* Sn9Sb6OSe2 (P1), (2-12) surface: DFT-r2SCAN (remark: perhaps lowered by a distortion) E_surf 0.33 J m⁻²
* BaNiO2(110) (No. 63), non-spin-polarized: r²SCAN+rVV10 E_surf 0.92 J m⁻²
* Ba2SrBi6Ta6O27 (Immm), (010) surface: DFT-r2SCAN E_surf 1.01 J m⁻²
* Ge7Si9(11-3) (No. 1): DFT-r2SCAN (remark: may be polar) E_surf 1.46 J m⁻²
* NaTh2Ga2Ge2N2(0001) (No. 166): r²SCAN+rVV10 E_surf 0.51 J m⁻²
* BiCu2AsS4 (Pmn21), (001) surface: r²SCAN+D4 E_surf 0.37 J m⁻²
* MoRe2PtC2(0001) (No. 187): DFT-r2SCAN E_surf 2.54 J m⁻²
* SrAs(001) (No. 71): DFT-r2SCAN E_surf 0.60 J m⁻²
* LiSr15(O2)16(010) (No. 1): DFT-r2SCAN E_surf 0.58 J m⁻²
* NaCa2Mg8Rh4 (I4/mmm), (110) surface: DFT-r2SCAN E_surf 0.93 J m⁻²
* La3Ta3N8 (Pc), (001) surface: DFT-r2SCAN E_surf 1.34 J m⁻²
* Cu2Mg13O16 (C2/m), (001) surface: r²SCAN+U+rVV10 E_surf 0.41 J m⁻²
* Zr6O2N(11-21) (No. 162): DFT-r2SCAN E_surf 1.69 J m⁻²
* CaRu2B2(010) (No. 70): DFT-r2SCAN E_surf 1.76 J m⁻²
* AuAlTe2(102) (No. 122): r²SCAN+rVV10 E_surf 0.36 J m⁻²
* HfZrAgH3(103) (No. 129): DFT-r2SCAN E_surf 1.46 J m⁻²
* Hf3TaWSi3N (P-6c2), (11-20) surface: DFT-r2SCAN E_surf 2.28 J m⁻²
* SnGeSe2(010) (No. 26): r²SCAN+rVV10 E_surf 0.37 J m⁻²
* NaAgBeSiS4 (I-4), (301) surface: DFT-r2SCAN E_surf 0.49 J m⁻²
* Pt2ZnAl(100) (No. 4): r²SCAN+rVV10 E_surf 1.68 J m⁻²
* Ir2Ga2Sn (Pcca), (010) surface: DFT-r2SCAN E_surf 1.48 J m⁻²
* La2AcBC2N(100) (No. 63): DFT-r2SCAN E_surf 0.77 J m⁻²
* Rh5In4Al(100) (No. 12): r²SCAN+rVV10 E_surf 1.66 J m⁻²
* LiAlB8 (Pmn21), (120) surface: DFT-r2SCAN E_surf 2.04 J m⁻²